| compound | symmetry | method | result |
|---|---|---|---|
| In3TiZr12 | P4/mmm | DFT (r2SCAN) | plasma frequency 2.61 eV; rms Fermi velocity 2.47 ×10⁵ m/s; resistivity times mean free path 19.2 ×10⁻¹⁶ Ω m²; lowest plasma frequency 2.35 eV; highest plasma frequency 2.73 eV; resistivity times mean free path along best axis 17.0 ×10⁻¹⁶ Ω m² |
| V3CrRu4 | Pmmm | DFT (r2SCAN) | plasma frequency 4.44 eV; rms Fermi velocity 3.45 ×10⁵ m/s; resistivity times mean free path 9.74 ×10⁻¹⁶ Ω m²; lowest plasma frequency 4.16 eV; highest plasma frequency 4.69 eV; resistivity times mean free path along best axis 8.62 ×10⁻¹⁶ Ω m² |
| SnSb3Se6 | P21/m | r2SCAN+rVV10 | plasma frequency 1.37 eV; rms Fermi velocity 2.65 ×10⁵ m/s; resistivity times mean free path 75.0 ×10⁻¹⁶ Ω m²; lowest plasma frequency 0.80 eV; highest plasma frequency 1.81 eV; resistivity times mean free path along best axis 46.4 ×10⁻¹⁶ Ω m² |
| Ir7Nd2 | R-3m | DFT (r2SCAN) | plasma frequency 2.99 eV; rms Fermi velocity 2.68 ×10⁵ m/s; resistivity times mean free path 16.2 ×10⁻¹⁶ Ω m²; lowest plasma frequency 2.50 eV; highest plasma frequency 3.21 eV; resistivity times mean free path along best axis 14.5 ×10⁻¹⁶ Ω m² |
| Bi2Ba | P21/m | r2SCAN+rVV10 | plasma frequency 1.43 eV; rms Fermi velocity 4.90 ×10⁵ m/s; resistivity times mean free path 126 ×10⁻¹⁶ Ω m²; lowest plasma frequency 0.85 eV; highest plasma frequency 1.89 eV; resistivity times mean free path along best axis 79.9 ×10⁻¹⁶ Ω m² |
| PdCo3Sc2 | P63/mmc | DFT (r2SCAN) | plasma frequency 3.03 eV; rms Fermi velocity 3.46 ×10⁵ m/s; resistivity times mean free path 21.6 ×10⁻¹⁶ Ω m²; lowest plasma frequency 2.92 eV; highest plasma frequency 3.08 eV; resistivity times mean free path along best axis 20.2 ×10⁻¹⁶ Ω m² |
| PdYbH3 | Pm-3m | DFT (r2SCAN) | plasma frequency 4.34 eV; rms Fermi velocity 5.50 ×10⁵ m/s; resistivity times mean free path 14.8 ×10⁻¹⁶ Ω m² |
| Rh4BiGd3O14 | R-3m | DFT (r2SCAN) | plasma frequency 1.33 eV; rms Fermi velocity 1.99 ×10⁵ m/s; resistivity times mean free path 59.5 ×10⁻¹⁶ Ω m²; lowest plasma frequency 1.15 eV; highest plasma frequency 1.40 eV; resistivity times mean free path along best axis 53.0 ×10⁻¹⁶ Ω m² |
| AgPd2Nb | P4/mmm | DFT (r2SCAN) | plasma frequency 5.84 eV; rms Fermi velocity 6.09 ×10⁵ m/s; resistivity times mean free path 9.58 ×10⁻¹⁶ Ω m²; lowest plasma frequency 5.37 eV; highest plasma frequency 6.07 eV; resistivity times mean free path along best axis 8.65 ×10⁻¹⁶ Ω m² |
| Pt3La2Sb | Fmmm | DFT (r2SCAN) | plasma frequency 1.64 eV; rms Fermi velocity 3.63 ×10⁵ m/s; resistivity times mean free path 69.9 ×10⁻¹⁶ Ω m²; lowest plasma frequency 1.51 eV; highest plasma frequency 1.81 eV; resistivity times mean free path along best axis 55.7 ×10⁻¹⁶ Ω m² |
| Ba6SbI3Br2 | C2/m | r2SCAN+rVV10 | plasma frequency 3.25 eV; rms Fermi velocity 5.55 ×10⁵ m/s; resistivity times mean free path 27.2 ×10⁻¹⁶ Ω m²; lowest plasma frequency 3.18 eV; highest plasma frequency 3.38 eV; resistivity times mean free path along best axis 25.4 ×10⁻¹⁶ Ω m² |
| Pt3NiCo2 | Cmmm | DFT (r2SCAN) | plasma frequency 5.89 eV; rms Fermi velocity 4.95 ×10⁵ m/s; resistivity times mean free path 9.43 ×10⁻¹⁶ Ω m²; lowest plasma frequency 5.44 eV; highest plasma frequency 6.11 eV; resistivity times mean free path along best axis 8.66 ×10⁻¹⁶ Ω m² |